Calculated properties

At the LC-ωPBE-D3(BJ)/SMD//B3LYP-D4 level, the aqueous cleavage of the Si-N bond of Si(NH2)F2-N(SiH3)2 (a cluster model of silicon nitride) by the HO2⁻ anion with its O-O bond intact (3 added explicit waters, c(etchant) = 1 mol/L, along the associative path) (remark: this method missed its lab check; probably overstates the barrier, as another protonated group would leave first; ωB97M-V's Si-N barriers are far below those from measured etch rates) shows a largest free energy barrier at 25 °C measured from the reactants or any preceding minimum of 49.8 kJ mol⁻¹ and a log10 of the pseudo-first-order Eyring rate constant per bond in s⁻¹ at 25 °C and 1 mol/L etchant of 4.1. At the GGA-PBEsol level, Ar migration by the interstitial mechanism in CaF2 (space group Fm-3m) (path: the lowest for long-range travel, charge 0) (remark: not checked against measurements) shows a diffusion barrier of 0.98 eV, a pressure derivative of the migration barrier, dE_m/dP of 3.4 Å^3, a strain derivative of the migration barrier for biaxial strain in the (001) plane (tensile positive), minimum over orientations of -35 meV/%, a biaxial strain sensitivity of the activation energy for migration, (001) plane, tension positive, signed maximum over orientations of -22 meV/%, a minimum strain derivative of the migration barrier over orientations, uniaxial stress along [110] (tensile strain positive) of -57 meV/% and a max. dE_m/dε over orientations (uniaxial stress ∥ [110], tensile ε > 0) of 46 meV/%. At the HSE06 (partly with r²SCAN force constants) + T-matrix and Boltzmann transport level, C on O's site in α-Ga2O3 (space group R-3c) (charge -1, 1 unpaired electron, no free-carrier scattering, 1e20 defects/cm³) (remark: the same calculation in r2SCAN missed its lab check on dopants that give free carriers; leaves out scattering by the defect's spin or reorientation; the change in the bonds probably reaches beyond the atoms calculated) shows a mean rate of pure mass-difference scattering of phonons by defects at 1.5 THz of 0.00070 ns⁻¹, a mean rate of pure mass-difference scattering of phonons by defects at 2 THz of 0.0021 ns⁻¹, a mean rate of pure mass-difference scattering of phonons by defects at 3 THz of 0.0091 ns⁻¹, a mean rate of pure mass-difference scattering of phonons by defects at 4 THz of 0.020 ns⁻¹, a mean rate of pure mass-difference scattering of phonons by defects at 6 THz of 0.016 ns⁻¹ and a mean rate of pure mass-difference scattering of phonons by defects at 8 THz of 0.37 ns⁻¹. At the RPBE level, the oxygen vacancy (V_O) close to the interface of SnO(001) with amorphous Al2O3 (6.0 Å into the amorphous Al2O3 from interface 1, total charge 0, reaction: the O vacancy + H2 → 2 H on its cations) (remark: one path at one site in one model; not checked against measurements) shows an initial-state energy relative to the isolated neutral site and gas-phase H2 of 0.58 eV, an apparent activation energy relative to the separated neutral site and gas-phase H2 of 1.13 eV and a ΔE_FS vs. neutral site + H2(g) of -0.69 eV. According to r²SCAN, an O vacancy with added 2 H near the interface of amorphous La2O3 on amorphous HfO2 (0.5 Å into the amorphous HfO2 from interface 1) (remark: one site in one model; its depth differs with its charge; not checked against measurements) has a binding energy of 2 H relative to free atoms (positive = bound), in charge state +1 before and after of 4.82 eV. According to r²SCAN on r²SCAN+rVV10 geometries, hexagonal 2H-WSe2 (P63/mmc) with Se sites 2.08% occupied by Ge (6.7×10²⁰ dopants/cm³) (neutral dopants periodically arranged in the layered bulk, cell fixed to the undoped r2SCAN+rVV10 one, spin-orbit interaction omitted) (remark: not checked against measurements) has a doping-induced energy shift of the bottom level of the split CB edge manifold of -0.050 eV, a spectral weight of the lowest level formed by splitting of the conduction band edge E_c of 32 %, an energy of the second-lowest split conduction-band-edge level in the doped crystal relative to the undoped edge of 0.034 eV and a spectral weight of the second-lowest level formed by splitting of the conduction band edge E_c of 54 %. At the rev-vdW-DF2 level, an ordered monolayer of the sulfonic acid C8H18O3S (R-SO3H → RSO3* + H*, R = octyl, H* on a surface anion) on α-Al2O3 (surface orientation (1-102), no adsorbates) (remark: this kind of calculation missed its lab check) shows a surface coverage giving the lowest energy per molecule, out of 2.74 and 4.11 of 4.11 molecules/nm². According to r²SCAN on HSE06 geometries, substitutional Al on the Zr site adjacent to substitutional Sc on the Zr site in monoclinic zirconium dioxide (space group P21/c) (charge -1, spin 1/2, about C1 symmetry, nucleus: Zr with 7 O at 2.05 to 2.30 Å, 4.76 Å from the atom with the most spin) (remark: this charge is never the stable one; the isotropic part lacks core polarization; in a test radical the isotropic part was over 25% off the all-electron value) has a b(⁹¹Zr) (axial hf coupling, A∥ = a + 2b) of -0.56 MHz. According to rev-vdW-DF2, a single Re adatom on α-cristobalite SiO2(101) with 4.9 single silanols per nm² (unreacted adsorbed state) (remark: the same calculation in r2SCAN+rVV10 missed its lab check; rests on an intact structure that is metastable against reacting with the surface) has an atomic binding energy to the surface, referenced to the atom in vacuum (positive if bound) of 0.26 eV. According to DD-PBE0 on HSE06 geometries, substitutional Ge on the Y site adjacent to a vacancy on the Y sublattice in C-type yttria (charge -1, spin 1/2, on the Y site with 6 O at a mean 2.28 Å and the Y site with 6 O at a mean 2.28 Å, about C1 symmetry, nucleus: Ge with 4 O at 1.76 to 1.81 Å, part of the defect, 2.85 Å from the atom with the most spin) (remark: this charge is never the stable one; the isotropic part lacks core polarization) has an isotropic ⁷³Ge hyperfine constant of 1.73 MHz and an anisotropic ⁷³Ge hyperfine coupling constant b (A∥ = a + 2b) of 0.07 MHz. At the CCSD(T)//ωB97X-D3(BJ) level, the insertion reaction B(CH3)3 + GeH2 → CH3B(CH3)GeH2CH3 in the gas phase shows a ΔH_rxn at 298 K of -135.2 kJ mol⁻¹. According to r²SCAN, an O atom (bonded to 1 In and 2 Ga; 3.07 Å from the defect) at interstitial H (charge -1; as H on metal; nearest metals In at 1.8 Å, In at 3.0 Å, Ga at 3.1 Å, Ga at 3.2 Å and Ga at 3.2 Å) in amorphous In-Ga-Zn oxide (In:Ga:Zn = 1:4:1) (remark: such values missed their lab check; a learned potential made the glass; usually not the lowest form at this charge; includes a lasting rearrangement of the glass) has a nuclear quadrupole coupling constant C_Q of ¹⁷O of 5.18 MHz and a quadrupolar asymmetry of 0.10.